Ag8Ni (space group I4/mmm); r2SCAN; cell parameter a 8.616 Å; unit-cell parameter c 4.004 Å; density ρ 10.30 g/cm3; mean nearest-neighbor separation 2.809 Å
Cu2S4SnZn (space group Ama2), +2.4% uniaxial strain along [100]; HSE06; D(E) averaged from about 0.4 eV below to about 0.4 eV above EF 0.127 states/eV per atom
Cd4HgSe5 (space group I-4); PBEsol; lowest zone-centre optic mode frequency (negative when imaginary) 34.70 cm-1
Co7W (space group I4/mmm); r2SCAN (remark: doubtful: it includes the strain energy of another functional's geometry); formation energy per atom 0.12 eV/atom
C7H5NS5 (space group P-1); rVV10; V/N 13.7 Å³ per atom
ZrIrCo4 (space group F-43m), +0.5% uniaxial strain along [001]; PET-OMat-S (machine-learned potential); V/N 13.0 Å³ per atom
Tl2NaSbO4 (space group I-4); GAM; effective mass of electrons 0.70 mₑ
Cd2O6ScTa (space group P4/mmm); r2SCAN; density ρ 7.065 g/cm3; mean nearest-neighbor separation 2.099 Å; cell parameter a 3.989 Å; unit-cell parameter c 8.076 Å; Cd-site bond length averaged over the 12 nearest neighbours 2.853 Å